Computed values

Formula & Symmetry & Theory & Theoretical band gap [eV] & experimental value \\
\hline
WHfCs$_{2}$B$_{2}$O$_{9}$ & C222$_{1}$, no. 20 & HSE06 & 5.6 & - \\
Be2B2O5 & Cc & DD-r2SCANH & 10.7 & - \\
CrCoB$_{2}$O$_{6}$ & C2/c, no. 15 & r2SCAN+U & 1.7 & - \\
Nb$_{4}$MgLi$_{2}$O$_{8}$ & R$\bar{3}$m, no. 166 & HSE06 & 2.2 & - \\
Bi$_{2}$Ta$_{6}$O & P$\bar{4}$m2, no. 115 & r2SCAN+rVV10 & 0.0 & - \\
Cd2Si3Se4S4 & P-4 & HSE06 & 3.4 & - \\
ZnMgGe$_{2}$As$_{4}$ & I$\bar{4}$, no. 82 & r2SCAN & 0.8 & - \\
AlScMg$_{12}$Li$_{2}$O$_{16}$ & P4/mmm, no. 123 & DD-r2SCANH & 8.9 & - \\
iridium diphosphide (IrP$_{2}$) & P2$_{1}$/c, no. 14 & HSE06 & 1.3 & optical gap 1.0 eV (arsenopyrite, powder, 295 K, approximate, diffuse reflectance) \\
AlAgSi$_{2}$As$_{4}$ & I$\bar{4}$, no. 82 & HSE06 & 1.4 & - \\
AlYF$_{6}$ & Fm$\bar{3}$m, no. 225 & DD-r2SCANH with spin-orbit coupling & 13.7 & - \\
Cu4Sn3 & R-3m & r2SCAN & 0.0 & - \\
GaCdSbS & Pmn2$_{1}$, no. 31 & HSE06 & 1.0 & - \\
CuAg$_{7}$I$_{8}$ & F$\bar{4}$3m, no. 216 & r2SCAN+rVV10 & 1.6 & - \\
Sc$_{18}$O$_{4}$N$_{13}$H & P4/mmm, no. 123 & r2SCAN & 0.0 & - \\
strontium metaborate (SrB$_{2}$O$_{4}$) & Pccn, no. 56 & HSE06 & 7.4 & - \\
SrWO4 & I41/amd & HSE06 & 6.2 & - \\
ZnHgMgP$_{2}$ & I4$_{1}$/acd, no. 142 & HSE06 & 1.2 & - \\
SnGeTe$_{2}$ & Cm, no. 8 & HSE06 & 0.7 & - \\
HfPd$_{2}$Se$_{2}$S$_{4}$ & P$\bar{3}$m1, no. 164 & r2SCAN+rVV10 & 0.5 & - \\
Sc3SbTe2 & Cmcm & r2SCAN+rVV10 & 0.0 & - \\
ScMg4Al3B16 & P6/mmm & r2SCAN & 0.0 & - \\
Mg$_{3}$Tl$_{2}$Te$_{4}$ & Ibam, no. 72 & DD-r2SCANH with spin-orbit coupling & 2.1 & - \\
MgBiLaSiO$_{6}$ & P2$_{1}$, no. 4 & HSE06 & 5.0 & - \\
Ga$_{2}$SrP$_{2}$ & R$\bar{3}$m, no. 166 & HSE06 & 0.6 & - \\
tantalum oxytribromide (TaOBr$_{3}$) & P4$_{2}$/m, no. 84 & r2SCAN & 2.7 & - \\
beryllium telluride (BeTe) & P6$_{3}$mc, no. 186 & HSE06 & 2.9 & BeTe (F-43m): band gap 2.8 eV \\
Zr$_{2}$O & P$\bar{3}$1m, no. 162 & r2SCAN & 0.0 & - \\
Ag$_{3}$Ba & Pmma, no. 51 & r2SCAN+rVV10 & 0.0 & - \\
Cu2ZnSnS4 & Pmn21 & HSE06 & 1.3 & - \\
IOF$_{5}$ & I4, no. 79 & HSE06+D3 & 4.7 & - \\
HgAl2SnP4 & I-4 & HSE06 & 1.9 & - \\